Computed values

zinc-blende BAs, I replacing As, dopant-favourable growth limit, (Δμ_I, Δμ_As) = (-1.06, 0) eV with respect to the elements; r2SCAN with HSE06 band edges (remark: not checked against measurements); formation energy E_f of the defect with charge +2 for a Fermi level at the top of the valence band 5.02 eV; formation energy E_f of the defect with charge +1 for a Fermi level at the top of the valence band 5.91 eV; formation energy E_f of the defect with charge 0 for a Fermi level at the top of the valence band 7.43 eV; defect formation energy at mid-gap 6.82 eV
Zn2SnO4 (space group P4122), K on Sn's site, in the growth that favours it most, with chemical potentials relative to the elements of -2.36 eV for K and -3.41 eV for Sn; r2SCAN with HSE06 band edges (remark: not converged with the cell's size; an unsure finite-size correction; not checked against measurements); formation energy E_f of the defect with charge -3 for a Fermi level at the top of the valence band 11.98 eV
BiSbTe3 (space group P2/m), Gd replacing Bi, atomically ordered alloy, growth limit most favourable to defect formation, gadolinium and bismuth chemical potentials of -3.86 and -0.34 eV, respectively, measured from the elements; r2SCAN+rVV10 with HSE06 band edges (remark: an unsure finite-size correction; the guest's 4f shell is frozen; not checked against measurements); formation energy E_f of the defect with charge 0 for a Fermi level at the top of the valence band 0.23 eV; defect formation energy at mid-gap 0.23 eV
rhombohedral Bi2Te3 (space group R-3m), Ca on Bi's site, in the growth that favours it most, with chemical potentials relative to the elements of -3.83 eV for Ca and -0.67 eV for Bi; r2SCAN+rVV10 with HSE06 band edges + a hydrogenic model with r2SCAN's band mass (remark: not checked against measurements); formation energy E_f of the defect with charge 0 for a Fermi level at the top of the valence band 0.76 eV
zinc-blende GaSb (space group F-43m), Bi on Sb's site, in the growth that favours it most, with chemical potentials relative to the elements of 0 eV for Bi and -0.42 eV for Sb; r2SCAN+rVV10 with HSE06 band edges (remark: an unsure finite-size correction; not checked against measurements); formation energy E_f of the defect with charge 0 for a Fermi level at the top of the valence band 0.06 eV; defect formation energy at mid-gap 0.06 eV
Al7GaN8 (space group Cm), K replacing Al, ordered alloy, Wyckoff position 2a, neighbors: 4 N, mean distance 1.90 Å, optimal growth conditions for incorporation on this site, element-referenced chemical potentials K: -0.18 eV, Al: -2.23 eV; r2SCAN with HSE06 band edges + a polaron self-interaction correction (remark: a lower state may be missing; not converged with the cell's size; not checked against measurements); formation energy E_f of the defect with charge -1 for a Fermi level at the top of the valence band 8.87 eV
AlGaSb2 (space group P-4m2), Cr in an interstitial position, ordered alloy, under the most favorable growth conditions for the defect, Δμ_Cr = -0.13 eV relative to the elemental phase; r2SCAN+rVV10 with HSE06 band edges (remark: a lower state may be missing; not converged with the cell's size; not checked against measurements); formation energy E_f of the defect with charge +2 for a Fermi level at the top of the valence band 1.10 eV
ZrHfO4 (space group P-1), Fe replacing Zr, atomically ordered alloy, growth limit most favourable to defect formation, iron and zirconium chemical potentials of -2.59 and -9.04 eV, respectively, measured from the elements; r2SCAN with HSE06 band edges (remark: a lower state may be missing; not checked against measurements); formation energy E_f of the defect with charge +4 for a Fermi level at the top of the valence band 1.11 eV
Al3YN4 (space group Cm), Se replacing N, ordered alloy, Wyckoff position 2a, neighbors: 4 Al, mean distance 2.02 Å, optimal growth conditions for incorporation on this site, element-referenced chemical potentials Se: -3.08 eV, N: -2.89 eV; r2SCAN with HSE06 band edges (remark: not converged with the cell's size; the host itself is unstable; the chemical potentials are unsure; not checked against measurements); formation energy E_f of the defect with charge -1 for a Fermi level at the top of the valence band 5.64 eV
MgAl2O4 spinel (space group Fd-3m), Bi on Al's site, in the growth that favours it most, with chemical potentials relative to the elements of -1.56 eV for Bi and -6.77 eV for Al; r2SCAN with HSE06 band edges (remark: not checked against measurements); formation energy E_f of the defect with charge +1 for a Fermi level at the top of the valence band 0.47 eV; formation energy E_f of the defect with charge 0 for a Fermi level at the top of the valence band 3.17 eV; formation energy E_f of the defect with charge -1 for a Fermi level at the top of the valence band 9.49 eV; formation energy E_f of the defect with charge -2 for a Fermi level at the top of the valence band 15.81 eV; defect formation energy at mid-gap 3.17 eV
3R-MoS2 (space group R3m), Bi on Mo's site, in the growth that favours it most, with chemical potentials relative to the elements of -1.13 eV for Bi and -2.97 eV for Mo; r2SCAN+rVV10 with HSE06 band edges (remark: not checked against measurements); formation energy E_f of the defect with charge +1 for a Fermi level at the top of the valence band 4.97 eV; formation energy E_f of the defect with charge 0 for a Fermi level at the top of the valence band 4.86 eV; formation energy E_f of the defect with charge -1 for a Fermi level at the top of the valence band 5.18 eV; formation energy E_f of the defect with charge -2 for a Fermi level at the top of the valence band 6.36 eV; formation energy E_f of the defect with charge -3 for a Fermi level at the top of the valence band 7.95 eV; defect formation energy at mid-gap 4.46 eV
Zn7MgSe8 (space group F-43m), Sr replacing Zn, ordered alloy, Wyckoff 4b, NN: 4 Se, d_avg = 2.47 Å, growth limit of lowest defect formation energy, Δμ(Sr) = -4.68 eV, Δμ(Zn) = -1.67 eV vs. elements; r2SCAN with HSE06 band edges (remark: not converged with the cell's size; not checked against measurements); formation energy E_f of the defect with charge +2 for a Fermi level at the top of the valence band 1.91 eV; formation energy E_f of the defect with charge 0 for a Fermi level at the top of the valence band 1.59 eV; defect formation energy at mid-gap 1.59 eV